DFT results

fluorinated monoclinic HfO2(001), with 7.6 bridging F per nm², surface Hf atom (bonded to 4 O and 2 F, and to Cl of the adsorbate; 1.1 Å below the adsorbate-free surface's top heavy atom) beside intact adsorbed HfCl4, coverage 0.95 per nm² by r2SCAN+rVV10 (remark: one of several forms of this termination; the surface is metastable, as it has a lower form) -> smallest bonded Hf–O distance 1.99 Å, d_max(Hf–O) 2.23 Å, smallest bonded Hf–F distance 2.08 Å, d_max(Hf–F) 2.17 Å, d(Hf–Cl_ads) 2.62 Å